Q: What does a mean-field microkinetic model on r2SCAN+rVV10//rev-vdW-DF2 (worse than guessing on published processes) give for thermal ALD of Ni onto the Ni(111) surface, NiCp2 pulse then H<sub>2</sub> pulse (doses: 10 Pa for 2 s then 100 Pa for 10 s, with 5 s purges) (remark: this model missed its lab check; the model has no sink for the precursor's carbon, so any that stays limits growth; self-limited growth)?
A: The net GPC (Ni, 100 °C) is 0.54 atoms/nm², the net GPC (Ni, 300 °C) is 1.7 atoms/nm² and the net GPC (Ni, 400 °C) is 1.7 atoms/nm².